Calculated properties

When RhCl3(ads) → RhCl2(ads) + Cl(ads) on Rh(111) at a B precoverage of 23.8 nm⁻² (supercell area of 1.01 nm²) is calculated with optB88-vdW//rev-vdW-DF2 (remark: the same calculation in rev-vdW-DF2 missed its lab check on clean surfaces' barriers; the layer has a lower arrangement that the search missed; the saddle has no imaginary mode on a rigid slab; the surface itself rearranges; counts from the reactant's rearranged layer; the saddle is mainly another motion than the bond's breaking; the clean surface's value is doubtful), the coverage-induced shift of the transition-state energy from its clean-surface value, both relative to the gas phase is -0.98 eV.
We ran r²SCAN on a defect pair of a Ca-for-Al substitution and a N vacancy (Ca_Al–V_N) in wurtzite AlN (space group P6_3mc, No. 186) (spin magnetic moments of 1 and 0 μB in charge states +1 and 0, respectively) (remark: such values missed their lab check) and found that its free-to-bound emission linewidth at 0 K (electron capture in charge state +1) is 0.51 eV.
We ran r2SCAN on r2SCAN+rVV10 geometries on a Cl atom (bonded to Nb) of intact adsorbed NbCl5 on bare NiAl(110) (coverage 1.08 per nm²) and found that its Cl Bader charge (ground state) is -0.52 e.
When the surface reaction cyclo[CH(SiH)CHCHCHCH]* → (C5H5)* + SiH* over the Co/Si-terminated (110) plane of CoSi2 is calculated with r2SCAN+rVV10//rev-vdW-DF2 (remark: the same calculation in rev-vdW-DF2 missed its lab check), the ETS − EIS, with the adsorbed reactant as initial state is 0.71 eV.
We ran HSE on a defect pair of a Ca-for-Hf substitution and a W-for-Hf substitution (Ca_Hf–W_Hf) in m-HfO2 (energetically preferred configuration in each charge state) (remark: the supercell may bias an open shell's anisotropy; not checked against measurements) and found that its (0/-1) charge transition level above the VBM at -1.5% hydrostatic volume change is 3.365 eV, its (0/-1) charge transition level above the VBM at +1.5% hydrostatic volume change is 3.312 eV, its (0/-1) charge transition level above the VBM at -2% biaxial strain in the (001) plane is 3.430 eV, its (0/-1) charge transition level above the VBM at +2% biaxial strain in the (001) plane is 3.307 eV, its (0/-1) charge transition level above the VBM at -1% strain under uniaxial stress along [100] is 3.362 eV and its (0/-1) charge transition level above the VBM at +1% strain under uniaxial stress along [100] is 3.300 eV.
When I on Se's site in Ge4Se3S (space group P-1) (an ordered alloy, on the 2i site with 3 Ge neighbours at a mean 2.57 Å) is calculated with DD-RSH-CAM (remark: a charge may not be stable; this method missed its lab check), the trap level Et − Ev (+/-) is 1.31 eV and the trap depth Ec − Et (+/-) is 0.11 eV.
When a defect pair of a substitutional Be dopant and an interstitial H atom (Be_C–H_i) in diamond (C) (charge 0, spin 1/2, about Cs symmetry, nucleus: C with 3 C at 1.50 to 1.51 Å, 1 H at 1.65 Å and 1 Be at 1.80 Å, with the most spin) is calculated with HSE (remark: probably depends on the cell's size), the isotropic ¹³C hyperfine coupling constant is 61.0 MHz, the dipolar part of the ¹³C hyperfine interaction, (A∥ − A_iso)/2 is 35.5 MHz, the atomic spin population (Voronoi partitioning) is 0.273 electrons, the PAW-sphere s spin population of the atom is 0.015 electrons and the Np↑ − Np↓ in the atom's PAW sphere is 0.191 electrons.
We ran binary-encounter-Bethe (BEB) theory on Hartree-Fock orbitals with an ωB97M-V threshold on gaseous MgCp(SiH3) (name: (cyclopentadienyl)(silyl)magnesium) (remark: not checked against measurements) and found that its electron energy E_max at peak ionization cross section is 64 eV.
We ran r2SCAN-D4/SMD//B3LYP-D4 on the oxidation of the SiGe model compound SiH(GeH3)(OH)–H at the Si–H bond with HO2⁻ in aqueous solution (multistep oxidation in 1 M etchant with 3 extra explicit solvent waters) (remark: this method missed its lab check; the change with temperature is unreliable) and found that its log10(k_Eyring/s⁻¹) per bond at 80 °C with 1 mol/L etchant is 7.2.
We ran r²SCAN on an interstitial I atom (I_i) in CoSi (space group P2_13, No. 198) (kick-out configuration with I on the Si site, in equilibrium with 1 bar I2, provided no compound precipitates) (remark: not checked against measurements; the small cell strains the interstitial, raising its energy) and found that its log₁₀ ceq (dissolved I atoms per host atom, T = 100 °C) is -171.3, its log₁₀ ceq (dissolved I atoms per host atom, T = 400 °C) is -97.2 and its log₁₀ ceq (dissolved I atoms per host atom, T = 800 °C) is -62.7.
When an O atom (bonded to 1 In, 1 Ga and 1 Zn at 1.85 to 2.14 Å) in a-InGaZnO (In:Ga:Zn = 2:1:3) (non-defective cell, melt-quench realization 7) is calculated with LAK on r2SCAN geometries (remark: such values missed their lab check; a learned potential made the glass), the ¹⁷O quadrupolar coupling constant C_Q is 3.94 MHz.
When Mn_5 cluster on the bare (0001) surface of θ-TaN with Ta as the outermost layer (prior to any reaction with the substrate) is calculated with RPBE (remark: the same calculation in r2SCAN+rVV10 missed its lab check; a larger cell may hold a lower, longer shape; the heaped form may be barely stable, or a saddle), the relative energy of the upright or heaped isomer with respect to the flat-lying isomer is 1.19 eV.